Compound  Symmetry  Case  Functional  Remark  Surface energy γ [J/m2]
Al2Si2O7  C2/m  (010) surface, 8.1 Å film  DFT-LDA  -  1.79
AgPt2Te3 (0001)  P-3m1  5.2 Å thick film  MS-PBEl  doubtful: it includes the strain energy of another functional's geometry  0.11
SnAu3Pd4 (100)  I4/mmm  4.2 Å thick film  GGA-PBEsol  -  1.41
Pt2GeSn (100)  Pmmn  4.0 Å thick film  r²SCAN  -  0.84
Ag5Au (110)  P4/mmm  4.1 Å thick film  HSE  doubtful: it includes the strain energy of another functional's geometry  0.88
CoFeSi (010)  Pnma  5.6 Å thick film  r²SCAN  doubtful: it includes the strain energy of another functional's geometry  1.85
Zn4MgSe5 (100)  I-4  4.5 Å thick film  DFT-LDA  doubtful: it includes the strain energy of another functional's geometry  0.68
Ni4PdCo (11-20)  P3m1  6.3 Å thick film  GGA-PBEsol  -  2.35
RuSrSi2 (010)  P21/m  8.1 Å thick film  HSE12s  doubtful: it includes the strain energy of another functional's geometry  1.24
Ga2InTe4 (101)  I-42m  16.3 Å thick film  AM05  doubtful: it includes the strain energy of another functional's geometry  0.25
RbReO4  I41/a  (001) surface, 9.7 Å film  HSE  -  0.13
ScS  P63/mmc  (10-10) surface, 12.3 Å film  PET-OMat-S (machine-learned potential)  -  0.79
CaTaIr  P4/nmm  (101) surface, 3.7 Å film  GGA-PBEsol  -  1.65
Ga2Ni5Pt2 (100)  C2/m  10.5 Å thick film  BLYP  doubtful: it includes the strain energy of another functional's geometry  1.14
TiMgN2 (11-20)  R-3m  10.5 Å thick film  HSE  -  2.60
CsHgInCl6  P312  (11-20) surface, 6.8 Å film  r²SCAN+D3(BJ)+SOC  doubtful: it includes the strain energy of another functional's geometry  0.15
BeOsSi  I4mm  (110) surface, 10.5 Å film  TPSS  doubtful: it includes the strain energy of another functional's geometry  2.41
NiFeTi4 (100)  Cmmm  8.4 Å thick film  r²SCAN+rVV10  -  2.28
Zn4Cu4Hf (100)  I4/mmm  8.4 Å thick film  r²SCAN  -  1.57
Sr2Ca2SbBiO (100)  I4mm  7.1 Å thick film  DFT-LDA  doubtful: it includes the strain energy of another functional's geometry  1.13
Ta3AsP2 (11-20)  P-6m2  9.9 Å thick film  r²SCAN+SOC  doubtful: it includes the strain energy of another functional's geometry  2.50
IrWHf2O8 (010)  Cmm2  10.2 Å thick film  HISS  doubtful: it includes the strain energy of another functional's geometry  0.84
Cu4Co3 (100)  I4mm  5.0 Å thick film  GGA-PBEsol  doubtful: the cells may differ in a second way, such as a distortion that only some of them made, so their differences needn't come from the stated change  2.11
GeSiO4  P-421m  (001) surface, 11.2 Å film  DFT-LDA  doubtful: it includes the strain energy of another functional's geometry  2.89
CdSr2O3 (10-10)  P-3m1  15.4 Å thick film  r²SCAN+rVV10  doubtful: the cells may differ in a second way, such as a distortion that only some of them made, so their differences needn't come from the stated change  1.58
Sn2HfMg (11-20)  R-3m  8.3 Å thick film  GGA-PBEsol  -  0.98
Ti6O (010)  Cmmm  8.1 Å thick film  SevenNet-l3i5 (machine-learned potential)  -  1.47
GaBa (11-20)  P63/mmc  14.0 Å thick film  GGA-PBEsol  -  0.58
ZnNi4Sc5 (110)  P4/mmm  8.9 Å thick film  r²SCAN  -  1.40
Mg3RhPt2  P-3m1  (10-10) surface, 11.4 Å film  SevenNet-0 (machine-learned potential)  -  1.56
Ag2SiTe3 (010)  Cc  13.3 Å thick film  GGA-PBEsol  -  0.29
SnCuZr (11-20)  P-6m2  4.4 Å thick film  HISS  doubtful: it includes the strain energy of another functional's geometry  1.51